tetragonal Ni2GeSi (P4/nmm) (-3% biaxial strain in the (001) plane) was studied in TASK (remark: doubtful), where its near-Fermi-level density of states (DOS, window half-width ≈ 0.2 eV) equals 0.266 states/eV per atom.
Within vdW-DF-cx, monoclinic C8H2Cl4O4 (C2/m) (on the lattice of C8H2Br4O4) is found to have a theoretical bandgap of 3.5 eV.
rhombohedral titanium(IV) selenide (R-3m) (+1.6% biaxial strain in the (0001) plane) was studied in rev-vdW-DF2, where its Fermi velocity averaged over the Fermi surface equals 3.526 10⁵ m/s, its E_strained − E_unstrained equals 3.785 meV per atom and its average in-plane stress (σxx + σyy)/2 (tensile > 0) equals 1.752 GPa.
tetragonal NiPd2CuFe4 (P4/mmm) was studied in PBEsol+SOC, where its near-Fermi-level density of states (DOS, window half-width ≈ 0.2 eV) equals 0.700 states/eV per atom, its maximum local spin moment equals 2.731 Bohr magnetons and its max. abs. orbital moment on a single atom equals 0.063 Bohr magnetons.
monoclinic TaHf2Te6 (C2/m) was studied in rev-vdW-DF2, where its near-Fermi-level density of states (DOS, window half-width ≈ 0.2 eV) equals 0.456 states/eV per atom.
Within HSEsol+SOC, trigonal IrRu2O6 (P-3m1) (+1.6% biaxial strain in the (0001) plane, other dimensions held) is found to have a theoretical bandgap of 0.0 eV.
Within OFR2, CsNa2Bi (Fm-3m) (on the lattice of CsNa2Sb) is found to have a theoretical bandgap of 0.7 eV.
triclinic magnesium pyrovanadate (P-1) (+3% biaxial strain in the (001) plane) was studied in HSE06 (remark: doubtful), where its CBM effective mass equals 5.38 m_0.
orthorhombic Co4LaSi (Cmmm) was studied in r2SCAN, where its magnetic moment equals 0.8 Bohr magnetons per atom.
Within LDA, hexagonal SnCu3 (P6_3/mmc) (+2.4% biaxial strain in the (11-20) plane) is found to have a near-Fermi-level density of states (DOS, window half-width ≈ 0.2 eV) of 0.272 states/eV per atom, an E_strained − E_unstrained of 8.334 meV per atom and an average in-plane stress (σxx + σyy)/2 (tensile > 0) of 4.155 GPa.
Within HSE06, monoclinic SnMg3Si2O8 (C2/m) (-2% biaxial strain in the (100) plane) is found to have a volume per atom of 12 Å³ per atom.
C12H8AgN5Se3 (C2) was studied in MGGAC, where its theoretical minimum direct energy gap equals 1.017 eV.
Within PBEsol+DMFT, trigonal Sn4Ru6Pd (P3m1) (at 9 GPa) is found to have a largest long-lived d-shell local moment in the paramagnetic state of 0.609 Bohr magnetons, a largest equal-time local magnetic moment of any d shell of 1.662 Bohr magnetons and a QP mass enhancement of 1.424.
Within PBEsol+D3(BJ), rhombohedral CuRb2Cs3SbAs (R3m) (remark: doubtful: it includes the strain energy of another functional's geometry) is found to have a ΔHf of -0.3 eV atom⁻¹.
orthorhombic CrNb5 (Cmmm) (-1% biaxial strain in the (001) plane) was studied in r2SCAN, where its lattice parameter along the a axis equals 4.658 Å, its cell parameter along the b axis equals 13.19 Å, its cell parameter along the c axis equals 3.271 Å, its volumetric mass density equals 8.535 g cm⁻³, its nearest-neighbor distance averaged over all atoms equals 2.680 Å and its distance from niobium to the closest atom in its first coordination shell equals 2.630 Å.
orthorhombic PdTl2F3Br (Amm2) was studied in SevenNet-l3i5 (machine-learned potential), where its lowest zone-center optical phonon frequency (negative if imaginary) equals 17.34 cm^-1.
cubic AlAgBaH6 (F-43m) was studied in PBEsol, where its near-Fermi-level density of states (DOS, window half-width ≈ 0.2 eV) equals 0.061 states/eV per atom.
Within r2SCAN, monoclinic Zn2Cd3Te5 (Cm) (-1.6% biaxial strain in the (100) plane) is found to have a lattice parameter along the a axis of 15.01 Å, a cell parameter along the b axis of 4.423 Å, a cell parameter along the c axis of 10.87 Å, a volumetric mass density of 5.769 g cm⁻³, a nearest-neighbor distance averaged over all atoms of 2.691 Å and a distance from zinc to the closest atom in its first coordination shell of 2.627 Å.
hexagonal NbKSe2 (P6_3/mmc) was studied in MACE-MPA-0 (machine-learned potential), where its shear modulus (VRH average) equals 39.50 GPa, its E_VRH equals 99.63 GPa, its elastic modulus C11 equals 142.2 GPa, its elastic modulus C12 equals 62.46 GPa, its elastic modulus C13 equals 29.23 GPa and its elastic modulus C33 equals 112.1 GPa.
monoclinic C4H9PO4S (Pc) (+3% uniaxial strain along [001]) was studied in rVV10 (remark: doubtful), where its CBM effective mass equals 2.13 m_0.
Within PBEsol, tetragonal silver aluminium diselenide (P-4m2) is found to have a strong optical absorption onset E_onset at 10 μm⁻¹ of 2.636 eV, a R(589 nm) of 25.51 %, a 589 nm refractive index of 2.989, an imaginary part of the refractive index at 589 nm of 0.371, a 193 nm refractive index of 2.164 and an imaginary part of the refractive index at 193 nm of 2.106. When AgAlSe2 (chalcopyrite, I-42d) is measured, the refractive index is 2.47.
Within r2SCAN, SrPbCu4O6 (C2/m) (-1.5% uniaxial strain along [100]) is found to have a lattice parameter along the a axis of 7.724 Å, a cell parameter along the b axis of 7.151 Å, a cell parameter along the c axis of 6.140 Å, a volumetric mass density of 6.657 g cm⁻³, a nearest-neighbor distance averaged over all atoms of 2.031 Å and a distance from strontium to the closest atom in its first coordination shell of 2.631 Å.
cubic ZnCuScMg (P-43m) was studied in LDA (remark: doubtful: it includes the strain energy of another functional's geometry), where its ΔHf equals -0.2 eV atom⁻¹.
trigonal BeNa2GeP2 (P3m1) (on the lattice of Na2BeGeAs2) was studied in HSE06, where its theoretical bandgap equals 1.6 eV.
tetragonal LiCaSeF (P4/nmm) was studied in WC, where its compression modulus equals 54 GPa.
Within LDA, monoclinic GaAl3Cd2S8 (C2) is found to have a CBM effective mass of 0.24 m_0.
orthorhombic Cd3Zn2S3Se2 (Imm2) was studied in PBEsol, where its ΔHf equals -0.6 eV atom⁻¹.
Within PBEsol, hexagonal chromium titanium aluminium carbide (P6_3/mmc) is found to have a volume per atom of 11 Å³ per atom.
Within PET-OMat-S (machine-learned potential), tetragonal Zn4PbSe5 (I-4m2) is found to have a volume per atom of 26 Å³ per atom.
Within PBEsol, rhombohedral HgPtF6 (R-3) (-0.8% uniaxial strain along [0001]) is found to have a volume per atom of 14 Å³ per atom.
Within HSE06, Sn3Te4 (R-3m) (remark: doubtful: it includes the strain energy of another functional's geometry) is found to have a ΔHf of -0.2 eV atom⁻¹.
tetragonal Pd3RuNb2Si4 (P-4m2) (at 15 GPa) was studied in TPSS, where its near-Fermi-level density of states (DOS, window half-width ≈ 0.2 eV) equals 0.520 states/eV per atom.